Calculated properties

[detailed balance with unit sticking on optB88-vdW//rev-vdW-DF2] cyclic CH(CH3)CH2CH2CH2CH2 adsorbed on the Pt(111) surface (remark: the same calculation in rev-vdW-DF2 missed its lab check on binding energies): common logarithm of the desorption rate coefficient k_des in s⁻¹ at 200 °C = 7.2, common logarithm of the desorption rate coefficient k_des in s⁻¹ at 300 °C = 8.8, common logarithm of the desorption rate coefficient k_des in s⁻¹ at 400 °C = 10.0
[DD-PBE0 on HSE06 geometries] α-quartz SiO2 (P3221, #154), interstitial F adjacent to O-site F, charge -1, spin 1/2, about C1 symmetry, nucleus: F with 1 Si at 1.67 Å, part of the defect, 2.8 Å from the atom with the most spin (remark: this charge is never the stable one): Fermi contact hyperfine constant for ¹⁹F = 222 MHz, anisotropic ¹⁹F hyperfine constant b (A∥ = a + 2b) = 65.2 MHz, net spin within the atom's Voronoi cell = 0.058 electrons
[HSE06 on r2SCAN geometries] non-crystalline In–Ga–Zn oxide with [In]:[Ga]:[Zn] = 4:2:3, In atom (bonded to 6 O; 3.00 Å from the defect) at interstitial H (charge -1; as a hydroxyl; nearest metals In at 2.3 Å, Zn at 2.5 Å, In at 2.6 Å, Zn at 2.8 Å and In at 2.9 Å) (remark: such values missed their lab check, which had only other elements; a learned potential made the glass; metals trap two of the electrons, and in HSE06 such forms are almost never as stable as charge +1; includes a lasting rearrangement of the glass; the sign means little, as η is near 1): ¹¹⁵In C_Q = 175 MHz
[r2SCAN+rVV10] otherwise chlorine-covered germanium (001)-(2×1) surface, reaction GeH4(g) → GeH3* + H* (dissociative adsorption) at the two atoms of one dimer (bare Ge and bare Ge), A = 2.56 nm² per surface cell (remark: this method missed its lab check on barriers; other bonds change too; the product isn't quite the equation's): reverse barrier = 0.56 eV
[RPBE on r2SCAN geometries] Cu3Au (Pm-3m, #221), glide on (111) with slip vector 1/2[1-10], interplanar spacing at the slip plane 2.09 Å, 3% compressive strain normal to the slip plane, work against the constant normal stress included (remark: not checked against measurements): unstable stacking energy, atoms relaxed laterally as well as along the fault normal = 319 mJ/m²
[optB88-vdW//rev-vdW-DF2] acac loss from adsorbed RuO(acac), giving RuO* + acac*, on Ru(10-15), acac: acetylacetonate (remark: the same calculation in rev-vdW-DF2 missed its lab check): activation energy from the adsorbed reactant = 0.90 eV
[r2SCAN] (Sc, P) co-doped monoclinic Hf0.5Zr0.5O2 (P21/c) with 3.12% Sc and 3.12% P on the cation sites, stress-free, Hf15Zr15ScPO64 SQS supercell, one configuration: mean static relative permittivity at constant strain = 19.1, lowest principal low-frequency permittivity at constant strain, electronic plus ionic = 16.2, intermediate principal static κ at fixed strain = 19.8, largest principal low-frequency dielectric constant, clamped (fixed strain) = 21.2
[r2SCAN+rVV10] bare monoclinic HfO2(-111), top Hf atom (originally bonded to 6 O) carrying 3 OiPr (the surface has 3 H on its O atoms), 1.31 nm² cell (remark: a state may be metastable; crowded by its periodic images): Bader charge on Hf = 2.75 e, Σq_Bader over the ligands = -2.04 e, outward shift of the Hf atom = 0.54 Å, bond length from the Hf atom to its nearest bonded surface atom = 2.17 Å, number of bonds anchoring the hafnium atom to the surface that remain = 5
[transition-state theory on rev-vdW-DF2//r2SCAN+rVV10] a-Si3N4 with 4.3 NH2/nm² and 4.3 NH/nm², (cyclopentadienyl)tris(dimethylamido)hafnium adsorbed on a full inhibitor layer of benzotriazole (bound by benzotriazole + NH2* → C6H4N3* + NH3; 3.4 per nm²), A = 1.16 nm² per cell (remark: not checked against measurements; one patch of a glass that a learned potential made; the slab has a lower form; with estimated vibrations): log10[k_des,mol (s⁻¹)] at 150 °C = 12.4
[RPBE on rescaled r2SCAN geometries] an extra Cl atom in amorphous MoN, in one cell, at the highest saddle of the easiest endless path, with nearby atoms Mo 2.24, Mo 2.32, Mo 2.41, Mo 2.43, N 2.44, N 2.47, N 2.56 Å away, without zero-point energy (remark: not checked against measurements; a site's energy may be too low, if the glass itself settled; a most stable site has a host atom moved to another place, and a lower one may have been missed; for H in metallic glasses such barriers are mostly above the measured ones; a learned potential made the glass): energy barrier to diffusion E_diff = 4.12 eV
[RPBE] atomic Ti adsorbed on the Si-terminated (111) surface of TiSi2 (Strukturbericht C54), top atoms shifted to the lowest form found in the cut's own cell, with a the shortest axis and c the longest (remark: not checked against measurements): E_form^eff (T = 300 °C, vs. bulk crystal at exact stoichiometry) = 0.72 eV
[r2SCAN+rVV10] bare (110) face of tungsten, MoO2Cl2 adsorbed on a full inhibitor layer of acetic acid (bound by AcOH → C2H3O2* + ½ H2; 7.4 per nm²), less one molecule per cell,, A = 1.48 nm² per cell (remark: the inhibitors move aside, over an unknown barrier): d(Mo_mol···O_inh), shortest = 2.31 Å, shortest oxygen–tungsten distance, from the molecule to the surface = 1.92 Å, vertical distance of the precursor's Mo above the undisturbed layer's highest heavy atom = -0.5 Å, Bader charge of the adsorbate = -0.75 e
[PBEsol] Bi-doped tetragonal (P42/nmc) ZrO2 with Bi on 6.25% of cation sites and compensating vacancies on 1.56% of O sites, stress-free, Zr30Bi2O63 SQS supercell, one configuration (remark: not checked against measurements): short lattice constant of the pseudocubic cell = 5.094 Å, intermediate pseudocubic lattice parameter = 5.096 Å, largest pseudocubic lattice parameter = 5.201 Å
[r2SCAN] InGaZnO4 in the amorphous state, O atom (bonded to 1 In, 1 Ga and 2 Zn; 2.74 Å from the defect) at interstitial H (charge -1; as H on metal; nearest metals Zn at 1.6 Å, Zn at 1.8 Å, In at 2.7 Å, In at 2.7 Å and Zn at 3.2 Å) (remark: not checked against measurements; a learned potential made the glass; usually not the lowest form at this charge; includes a lasting rearrangement of the glass; without the cell's charged background, about 0.2 eV higher per unit of positive charge; with the core hole its sign may differ): initial-state O 1s core-level shift (CLS) from the mean O binding energy in the defect-free film = 0.19 eV, initial-state O 1s core-level binding energy shift relative to the same atom in the defect-free structure = 0.02 eV
[transition-state theory on rev-vdW-DF2//r2SCAN+rVV10 (no better than guessing on published processes)] bare Ru(0001) vs. amorphous Si3N4, NH2 and NH densities 4.3 and 4.3 nm⁻², initial uptake of bis(ethylcyclopentadienyl)ruthenium after the inhibitor iodoethane (100 Pa; a full layer wherever it stays), precursor gas at 10 Pa (remark: this method missed its lab check on sticking probabilities; first steps on ideal surfaces, not a film's selectivity; one patch of a glass that a learned potential made; the slab has a lower form; this approach missed its lab check on selectivity; uptake on Ru(0001) is rough; uptake on Si3N4 is rough): log10 uptake rate on Ru(0001) minus log10 uptake rate on Si3N4 at 150 °C = 15.0, log10 uptake rate on Ru(0001) minus log10 uptake rate on Si3N4 at 250 °C = 12.1, log10 uptake rate on Ru(0001) minus log10 uptake rate on Si3N4 at 350 °C = 10.1
[RPBE//rev-vdW-DF2] atomic H adsorbed on Mo(110) precovered with 5.3 H per nm², 1.12 nm² cell (remark: the same calculation in rev-vdW-DF2 missed its lab check on clean surfaces): formation energy E_f with respect to gaseous H2 = -0.76 eV, E_ads − E_ads(clean surface), positive if weaker = -0.18 eV
[RPBE + transition-state theory with r2SCAN vibrations] silicon adatom on a (210)-oriented, Si-terminated surface of CsCl-structure RuSi, unreconstructed surface, lowest-energy termination (remark: the same calculation in r2SCAN missed its lab check on pure metals' adatoms; this ideal face wouldn't be stable in equilibrium): log10 of the defect diffusion coefficient in cm²/s at 300 °C perpendicular to [001] = -10.6
[RPBE//rev-vdW-DF2] CHCHC* dissociation to CCHC* + H* at the (211) surface of iridium (remark: not checked against measurements): surface reaction energy ΔE, each adsorbate in its own cell = 0.43 eV
[PBEsol] polar orthorhombic (Pca21) Hf0.5Zr0.5O2, Hf16Zr16O64 SQS (one configuration), (001) film strained biaxially by -3%, collective polarization reversal with role reversal of polar and spacer layers (remark: not checked against measurements): energy barrier to polarisation reversal, ΔEb = 62.3 meV per formula unit, ferroelectric polarization Ps along c, half of the total reversal 2P_s = 63.9 μC cm⁻²
[rev-vdW-DF2] Cu(111) (clean surface), ordered monolayer of the thiol C6HF5S (R-SH → RS* + ½ H2, R = pentafluorophenyl), coverage 3.64 molecules nm⁻², 2 per surface cell (remark: this kind of calculation missed its lab check; without the metal adatoms that real thiolates bind; such changes were mostly too negative): ΔΦ = 0.24 eV
[HSE06] SrPdIn (Pnma), r2SCAN structure, axes b < a < c: mean Fermi velocity vF = 6.70 ×10⁵ m/s
[r2SCAN + T-matrix and Boltzmann transport] 4H-SiC, Si-site Ga, 4H structure, h site of the Si sublattice, defect charge -1, 1 × 10^20 defects per cm³, scattering by free carriers omitted, mean over directions (remark: this method missed its lab check on dopants that give free carriers; the defect's scattering is probably a little low): lattice thermal conductivity at 300 K with a boundary scattering length of 20 nm = 25.8 W/m·K, lattice thermal conductivity at 300 K with a boundary scattering length of 100 nm = 56.1 W/m·K, lattice thermal conductivity at 300 K with a boundary scattering length of 1000 nm = 103 W/m·K
[ωB97M-V//PBE0-D3(BJ)] gas-phase reaction SnMe3Et → SnHMe3 + C2H4 (remark: not checked against measurements): enthalpy change of the reaction at 298 K = 106.1 kJ/mol, reaction Gibbs energy, ΔrG, at T = 298 K and p = 1 bar = 64 kJ/mol, reaction Gibbs energy, ΔrG, at T = 500 K and p = 1 bar = 34 kJ/mol, reaction Gibbs energy, ΔrG, at T = 700 K and p = 1 bar = 4 kJ/mol
[PBEsol] tetragonal HfO2 (P42/nmc) whose cation sites are 6.25% La and 6.25% Gd and whose O sites are 3.12% vacant for charge compensation, stress-free, Hf28La2Gd2O62 SQS supercell, one configuration (remark: the same calculation in r2SCAN+rVV10 missed its lab check; the tetragonal cell is distorted, and is tetragonal only on average): E − E_Pca2_1 = -16.2 meV per formula unit